First-principles data

amorphous 10:1:1 indium-gallium-zinc oxide, In atom (with a share of the trapped electrons; neighbours O at 2.25, 2.26, 2.26 and 2.36 Å; nearest metal Zn at 3.04 Å; 1.9 Å from the defect) at an O vacancy with one H 2.6 Å away (charge -1; as H on metal; the missing O was bonded to 3 In; the metals nearest to the vacant site are In at 1.9 Å, In at 2.2 Å, In at 2.3 Å, In at 2.9 Å and Zn at 3.2 Å); HSE06 ΔSCF on r2SCAN geometries (remark: not checked against measurements; a learned potential made the glass; it may ionize in a larger cell; metals trap two of the electrons, and in HSE06 such forms are almost never as stable as charge +1; without the cell's charged background, about 0.2 eV higher per unit of positive charge); core-level In 3d binding-energy shift (relative to its element's mean in the defect-free film): -0.23 eV
subsurface O migration toward the (100) surface of Pd, 1.6 O atoms/nm², from its most stable site 2.15 to 4.3 Å deep to that up to 2.15 Å deep; rev-vdW-DF2 (remark: not checked against measurements; not the effective barrier, as the route passes a lower minimum that would trap the atom); energy of the saddle point relative to the starting site (without zero-point energy): 0.79 eV
hydrogenated amorphous silicon carbide (SiC:H) with 42% H (modelled as Si40C44H60), reaction Si-C + HBr → Si-Br + H-C of one molecule with one Si-C bond, at one 1.9 Å bond picked for a low transition state, with the attacked Si bonded to 4 C, and the leaving C to 4 Si at angles of 84°, 104° and 136° to the bond; PBE0-D3(BJ) on r2SCAN+rVV10 geometries (remark: not checked against measurements; the glass is a bond-switching model; the molecule is no longer intact at the start); energy of the molecule beside the bond before it reacts (relative to the free gas and the empty glass): -0.18 eV
Si–Ge oxidation by HO2⁻(aq) in SiGe modeled as the Si(OH)3-Ge(SiH3)3 cluster, 3 further explicit waters, etchant at 1 mol/L, multistep oxidation; r2SCAN-D4/SMD//B3LYP-D4 (remark: this method missed its lab check; another path, with a much lower barrier, may be taken instead; ωB97M-V's barriers for Ge and SiGe are far above those from measured etch rates); Gibbs energy barrier at 25 °C (largest rise from the reactants or any minimum reached first): 26.7 kJ/mol; log10 of the Eyring rate per bond in s⁻¹ (25 °C, 1 mol/L of etchant): 8.1